V_Si + 3 H near the SiO2/Si(001) interface (model 2), distance from interface 1 into the Si: 2.7 Å; r2SCAN (remark: one site in one model; this method missed its lab check); Si-H bond length (charge state 0) 1.500 Å; harmonic Si-H stretch wavenumber (charge state 0) 2111 cm-1; anharmonic Si-H stretch wavenumber (charge state 0) 2032 cm-1; harmonic Si-D stretch wavenumber (charge state 0) 1519 cm-1; anharmonic Si-D stretch wavenumber (charge state 0) 1478 cm-1
regular Si-Si bond with added H and OH near the interface of Si4O5N2 on Si(001), distance from interface 1 into the Si: 1.0 Å; r2SCAN (remark: one site in one model; this method missed its lab check); Si-H bond length (charge state 0) 1.499 Å; harmonic Si-H stretch wavenumber (charge state 0) 2125 cm-1; anharmonic Si-H stretch wavenumber (charge state 0) 2051 cm-1; harmonic Si-D stretch wavenumber (charge state 0) 1529 cm-1; anharmonic Si-D stretch wavenumber (charge state 0) 1490 cm-1